Simulation summary

Crystal  Space group  Functional  Result
Tl3CeY2Te6  #12  r2SCAN+rVV10  zz component of the Y electric-field-gradient tensor in its principal axis system -0.33 ×10²¹ V/m²; (Vxx − Vyy)/Vzz at the Y site 0.73
ScAgPo2  #164  hybrid DFT (HSE06)  calculated band gap Eg 0.71 eV
LuMnO3  Pnma  r2SCAN+U  magnitude of the Mn quadrupole coupling constant 9.14 MHz; frequency of the uppermost Mn NQR line 2.66 MHz
Ca2YZn4Si4  Immm  DFT (r2SCAN)  smallest silicon–silicon separation d_min 2.32 Å; shortest Zn–Si bond length 2.37 Å; shortest Ca–Si bond length 3.12 Å; shortest Y–Zn bond length 3.12 Å